Computed values

With transition-state theory on rev-vdW-DF2//r2SCAN+rVV10, we obtain for (cyclopentadienyl)trimethoxohafnium adsorbed on amorphous Ta2O5 with 4.7 OH/nm² (1.27 nm² supercell, gas pressure 10 Pa) (remark: not checked against measurements; includes a rearrangement of the surface; one patch of a glass that a learned potential made; the slab has a lower form) a log10 of the equilibrium fractional coverage by the intact molecule, ignoring reactions (250 °C) of -4.3.
Calculations on interstitial Zn at the Ga core of the 30° Shockley partial in GaAs [F-43m] (Burgers vector 1/6⟨112⟩, line along ⟨110⟩, glide plane (111), core structure: glide set, with its core atoms paired along the line, one defect per 16.0 Å of line) with r2SCAN (remark: this method missed its lab check in Si; the core shifts or is rebuilt, so it depends on the defects' spacing) yield a binding energy to the dislocation (positive if they attract, charge 0) of 1.35 eV.
With ωB97X-D3(BJ), we obtain for gaseous MoO2Cl(NEtMe)⁻ (doublet, anion of: chloro(ethylmethylamido)dioxomolybdenum) a N-Mo-O angle of 108 degrees and a O-Mo-O angle of 117 degrees.
With r2SCAN with HSE06 band edges, we obtain for a gallium substitutional on strontium (GaSr) in tausonite (O3SrTi) (remark: the host's gap is unsure; this method missed its lab check) a transition level above valence band (+1/-1) of 2.87 eV and a transition level below conduction band (+1/-1) of 0.46 eV.
With r2SCAN+rVV10, we obtain for NiCp2 adsorbed on bare Ge(100), with buckled dimers (p(2×2)) (intact molecule, surface coverage 0.78 nm^-2) (remark: partly dissociated, with a bond stretched by over 18%) a shortest bond from adsorbate Ni to surface Ge of 2.31 Å, a shortest bond from adsorbate C to surface Ge of 2.07 Å, a largest change in Ni-C bond length on adsorption of 1.266 Å, a largest change in C-C bond length on adsorption of 0.078 Å and a largest change in C-H bond length on adsorption of 0.014 Å.
Calculations on regular network Zn-O bond near the interface of a-InGaZn4O7 with an a-HfO2 overlayer (1.9 Å into the amorphous InGaZn4O7 from interface 2, total charge 0, reaction: among the atoms of Zn-O + HF, a step that breaks Zn-O, Zn-F, O-Hf, Hf-O and O-H and forms Zn-F, O-Hf, O-H and Hf-O) with HISS (remark: one path at one site in one model; a more direct path may be much lower; may include a change elsewhere in the stack; not checked against measurements) yield an energy of the transition state relative to the neutral site alone and HF in the gas of 0.19 eV.
With PBE0-D3(BJ)//ωB97X-D3(BJ), we obtain for the gas-phase dissociative electron attachment e⁻ + HfCp(NH2)3 → Hf(NH2)3⁻ + Cp (remark: not checked against measurements) a thermochemical threshold energy at 0 K of 4.04 eV.
Calculations on the reaction AlMe2(OiPr) → AlMe(OiPr)* + Me* (AlMe2(OiPr) = isopropoxodimethylaluminium) at a full inhibitor layer of acetic acid (bound by AcOH → C2H3O2* + ½ H2; 6.7 per nm²) on bare Cu(111) (1.48 nm² cell, gas at 10 Pa) with transition-state theory on r2SCAN+rVV10 (remark: not checked against measurements; a higher saddle may lie on the way; an unconfirmed saddle; the inhibitors move aside, over an unknown barrier; with estimated vibrations) yield a log10 of the net rate per site in s⁻¹, ignoring competing reactions (150 °C) of -4.0, a log10 of the net rate per site in s⁻¹, ignoring competing reactions (250 °C) of -3.6 and a log10 of the net rate per site in s⁻¹, ignoring competing reactions (350 °C) of -3.3.
With r2SCAN on HSE06 geometries, we obtain for an arsenic substitutional on silicon (AsSi) in quartz (O2Si) [P3221] (charge 0, spin 1/2, about C2 symmetry, nucleus: Si with 4 O at 1.61 to 1.63 Å, 3.13 Å from the atom with the most spin, mean of 2 alike) (remark: this charge is never the stable one; the isotropic part lacks core polarization) an isotropic ²⁹Si hyperfine coupling a of 0.53 MHz and an axial ²⁹Si hyperfine coupling b (A∥ = a + 2b) of 0.28 MHz.
With HSE06, we obtain for C54 TiGe2 [Fddd] (r2SCAN structure, axes a < b < c) a ballistic conductance per area (across the (111) plane) of 0.523 ×10¹⁵ S/m².
With ωB97M-V/C-PCM//B3LYP-D4 with no outer waters, we obtain for the ligand-exchange equilibrium [Al(H2O)6]³⁺ + C6H4NO2⁻ ⇄ [Al(C6H4NO2)(H2O)4]²⁺ + 2 H2O in aqueous medium (ligand, in any protonation state: picolinate) (remark: the same calculation in ωB97M-V/SMD missed its lab check) a log10 of the binding constant at 25 °C of 25.1.
Calculations on C on Si's site next to interstitial O in diamond cubic Si [Fd-3m] (in its lowest form at each charge) with r2SCAN yield a lowest principal value of the elastic dipole (positive if it expands the crystal) (charge 0) of -13.6 eV, a middle principal value of the elastic dipole (positive if it expands the crystal) (charge 0) of -12.5 eV and a highest principal value of the elastic dipole (positive if it expands the crystal) (charge 0) of 1.2 eV.
Calculations on the gas-phase ligand exchange SiH3N(CH3)2 + Al(N(CH3)2)3 → SiH2(N(CH3)2)2 + AlH(N(CH3)2)2 with ωB97X-D3(BJ) yield an activation entropy at 298 K and 1 bar (from separated reactants, singlet path) of -222.0 J/(mol K) and a zero-point contribution to the activation enthalpy (from separated reactants, singlet path) of 11.3 kJ/mol.
With RPBE//rev-vdW-DF2, we obtain for the reaction Ti(N(CH3)2)2Cp(NH)* → Ti(N(CH3)2)Cp(NH)* + N(CH3)2* on N/Ti-terminated TiN(100) (remark: this method puts whole depositions too far uphill) a reaction energy (each species adsorbed separately) of -1.13 eV.
Calculations on Sb on In's site at the intrinsic stacking fault on (111) in InSb [F-43m] (charge 0) with r2SCAN (VASP) (remark: not checked against measurements; the reference site may not be converged) yield a segregation energy (on the site nearest the fault plane, negative if bound) of -0.068 eV.
Calculations on the gas-phase reaction LaH3 → LaH2 + H with r2SCAN-D4//PBE0-D3(BJ) (remark: not checked against measurements) yield a bond dissociation enthalpy at 298 K of 281.4 kJ/mol.
Calculations on a rutile TiO2 supercell (8 formula units) containing 1 interstitial H plus 1 Al substituting for Ti (lowest-energy configuration found, (110) film epitaxially strained to MoO2, space group P1, axes of the ideal rutile cell with a ≤ b) with LDA (remark: not checked against measurements; undoped rutile TiO2 comes out much too soft; includes local shifts around the defects) yield a mean polar displacement of Ti along a of 0.047 Å, a mean polar displacement of Ti along b of 0.032 Å, a mean polar displacement of Ti along c of 0.032 Å and an ionic polarization from formal charges of 12.7 μC/cm².
With ωB97M-V//ωB97X-D3(BJ), we obtain for gaseous ClO2F (name: fluorodioxochlorine) a F 2p share of the extra electron's orbital in the much stretched anion of 63 %, a Cl 3p share of the extra electron's orbital in the much stretched anion of 17 %, a O 2p share of the extra electron's orbital in the much stretched anion of 17 % and a root-mean-square radius of the extra electron's orbital in the much stretched anion of 1.6 Å.
With LAK on r2SCAN geometries, we obtain for an O atom (bonded to 1 In, 1 Ga and 1 Zn; 3.37 Å from the defect) at an O vacancy (charge +2; the missing O was bonded to 2 In, 1 Ga and 1 Zn; nearest metals In at 2.4 Å, In at 2.5 Å, Zn at 2.6 Å, Ga at 2.8 Å and Zn at 2.9 Å) in amorphous multicomponent oxide with In, Ga and Zn cations in a mole ratio of 2:1:3 (remark: such values missed their lab check; a learned potential made the glass) a quadrupole coupling C_Q of ¹⁷O of 4.17 MHz.
With r2SCAN+rVV10, we obtain for formerly bare MgO(100) after exchanging 5.7 O per nm² for Br at 2 Br per O (surface area of 1.41 nm² per cell) (remark: a rebuilt layer, which a real surface needn't reach) a mean Bader charge before the modification (lifted surface Mg bonded to 4 Br of the added atoms) of 1.74 e, a mean Bader charge after the modification (lifted surface Mg bonded to 4 Br of the added atoms) of 1.70 e, a mean length of the intact back bonds to O before the modification (lifted surface Mg bonded to 4 Br of the added atoms) of 2.098 Å and a mean length of the intact back bonds to O after the modification (lifted surface Mg bonded to 4 Br of the added atoms) of 1.984 Å.
Calculations on an O vacancy in amorphous In-Ga oxide (In:Ga = 2:1) (180-atom sample no. 7) with DD-PBE0 + transition-state theory with r2SCAN prefactors (remark: a learned potential made the glass; not checked against measurements; corrected for the glass's own relaxation) yield an activation energy of the defect's diffusivity (charge +2, 100 to 400 °C) of 1.39 eV and a log10 of the diffusivity's Arrhenius prefactor in cm²/s (charge +2, 100 to 400 °C) of -0.6.
Calculations on the band of the rock of CH3 bonded to Si (the 2nd highest in wavenumber of 3 such; one mode per cell) at the reacting site after the step N-H* + SiMe3Cl → N-SiMe2Cl* + CH4 on β-Si3N4(0001) surface terminated with 6.0 NH2 and 6.0 NH per nm² (in-plane cell area of 1.5 nm²) with PBEsol (remark: such values missed their lab check in r2SCAN+rVV10; the product may have lower forms) yield a harmonic wavenumber of 744 cm-1.
With r2SCAN, we obtain for interstitial N in ZrSi2 [Cmcm] (remark: another form has nearly the same energy) a relaxation volume (216-site supercell) of 10.9 Å³, a distance from the defect atom to the nearest Si atom of 1.75 Å and a Bader charge of the N defect atom of -2.22 e.
Calculations on P at a (10-13)[1-210] STGB in hcp Ru (substitutional (Ru replaced), solute loading 1.5 atoms per nm²) with r2SCAN + Landauer transport (remark: this method missed its lab check on pure metals' clean boundaries; may not be converged) yield a specific resistance added to the clean boundary's of 0.087 fΩ m², a specific resistance of 0.405 fΩ m², a mean electron reflection probability of 41.7 % and a Landauer conductance per area of 1.029 ×10¹⁵ S/m².
With r2SCAN+rVV10, we obtain for the reaction Hf(NMe2)4 → C8H23HfN4* + H* (by C-H scission; Hf(NMe2)4 = tetrakis(dimethylamido)hafnium) at a full inhibitor layer of acetylacetone (enol) (bound by Hacac → C5H7O2* + H*; 2.6 per nm²) on clean TiSi2(001) with the C54 structure (A = 1.57 nm² per cell) (remark: the slab has a lower form) a reacting C-H distance at the transition state of 1.91 Å, a reacting H-Ti distance at the transition state of 1.92 Å and a reacting C-Si distance at the transition state of 4.21 Å.
With B3LYP-D4/C-PCM with no outer waters, we obtain for [TiF2(OH)2(H2O)2](aq) (singlet state, distorted octahedral geometry) a highest harmonic wavenumber of 3831 cm-1.
With LAK on r2SCAN geometries, we obtain for an H atom (neighbours Ga at 1.56 Å (which has 3 O); nearest O at 2.92 and 2.95 Å) at an O vacancy holding one H (charge +1; as H on metal; the missing O was bonded to 1 In, 1 Ga and 1 Zn; nearest metals Ga at 1.9 Å, Zn at 2.3 Å, In at 2.6 Å, Zn at 3.0 Å and In at 3.5 Å) in amorphous multicomponent oxide with In, Ga and Zn cations in a mole ratio of 4:2:3 (remark: such values missed their lab check, which had only other elements; a learned potential made the glass) a quadrupole coupling C_Q of ²H of 0.078 MHz and a field-gradient asymmetry η of 0.09.
With r2SCAN with spin–orbit coupling, we obtain for Pb3TeZr5 [P63/mcm] (r2SCAN lattice parameters and atomic positions) a mean Fermi velocity of 3.49 ×10⁵ m/s.
With optB88-vdW//rev-vdW-DF2, we obtain for the reaction Ti(CH3CH(CH2)CH3)CpCl2* → TiCpCl2* + CH3CH(CH2)CH3* on Al-terminated Al3Ti(110) (remark: this method puts whole depositions too far uphill) a reaction energy (each species adsorbed separately) of -0.81 eV.
Calculations on an O atom (bonded to 2 In and 1 Zn; 3.92 Å from the defect) at an O vacancy holding two H (charge +2; as one H on metal and a hydroxyl; the missing O was bonded to 2 In and 1 Ga; nearest metals Ga at 1.7 Å, In at 2.0 Å, In at 2.4 Å, Ga at 3.3 Å and Zn at 3.8 Å) in amorphous InGaZnO4 of low density (4.75 g/cm³) with r2SCAN (remark: such values missed their lab check; a learned potential made the glass) yield a quadrupole coupling C_Q of ¹⁷O of 4.38 MHz and a field-gradient asymmetry η of 0.51.
Calculations on a surface Si atom (bonded to 3 Co and Si, and to Cl and W of the adsorbate; 0.1 Å above the adsorbate-free surface's top heavy atom) beside reacted WCl5 (split into Cl2W (on Co and Si), 2 × Cl (on Si) and Cl (on Co and Si)) on Si-terminated bare CoSi2(111) surface (outermost trilayer Si-Co-Si) (surface coverage 0.91 nm⁻²) with PBEsol ΔSCF on r2SCAN+rVV10 geometries (remark: its lab check passed, but had no case like this; other products may be lower) yield a core-level Si 2p3/2 binding energy (from the Fermi level, calibrated to one measured line) of 99.74 eV and a core-level Si 2p3/2 binding-energy shift (relative to the substrate's own line) of 0.16 eV.
With r2SCAN, we obtain for t-phase ZrO2 (P42/nmc) with 6.25% Ga (cation-site basis) and 1.56% compensating O vacancies (O-site basis) (polar-phase (001) in-plane lattice, ε_∥ = +1%, this phase in its lowest-energy epitaxial orientation, single quasirandom Zr30Ga2O63 supercell) (remark: not checked against measurements; the tetragonal cell is distorted, and is tetragonal only on average) a shortest edge of the pseudocubic cell of 5.112 Å, a middle edge of the pseudocubic cell of 5.163 Å and a longest edge of the pseudocubic cell of 5.333 Å.